Simulation summary

HSE06 ΔSCF run on ZrO₂/SiO₂ bilayer on (001) silicon, O atom (bonded to 1 H at 0.99 Å and 2 Si at 1.79 to 1.80 Å; bonded to the added H; at the Si/SiO2 interface at the channel's upper face) at interstitial H (charge +1; 1.0 Å into the amorphous SiO2 from the Si/SiO2 interface at the channel's upper face) in a stack (remark: atoms' shifts narrowly missed their lab check; one small model of the interface) finished: EB(O 1s) − mean EB(O 1s, interior of defect-free a-SiO₂ on the upper channel face) = 1.85 eV
DFT (r2SCAN) run on amorphous Ga2O3, O atom (of a hydroxyl; neighbours Ga at 1.83 Å (which has 4 O), Ga at 2.03 Å (6 O); H at 0.978 Å; 0.98 Å from the defect) at interstitial H (charge -1; as a hydroxyl; nearest metals Ga at 2.3 Å, Ga at 2.5 Å, Ga at 2.7 Å, Ga at 2.8 Å and Ga at 3.0 Å) (remark: not checked against measurements; a learned potential made the glass; metals trap two of the electrons; includes a lasting rearrangement of the glass; without the cell's charged background, about 0.2 eV higher per unit of positive charge; with the core hole its sign may differ) finished: O 1s BE shift (initial state only) vs. mean O BE of the defect-free film = 0.35 eV, defect-induced initial-state shift in the O 1s binding energy of the same atom = 0.34 eV
CCSD(T)//ωB97X-D3(BJ) run on gas-phase dissociative electron attachment e⁻ + SnMe2(tBu) → SnMe2 + tBu⁻ (remark: not checked against measurements) finished: thermochemical threshold at 0 K = 1.38 eV
PBEsol ΔSCF on r2SCAN+rVV10 geometries run on fluorinated monoclinic HfO2(-111), with 18.3 F per nm², C atom (bonded to 3 H and C; C-C 1.52 Å) of intact adsorbed Hf(NEtMe)4, coverage 0.76 per nm² (remark: its lab check passed, but had no case like this; the surface is metastable, as it has a lower form; a bond of the surface opens) finished: C 1s core-level binding energy (CLBE, from the surface's pre-adsorption vacuum level, aligned to one measured peak) = 291.68 eV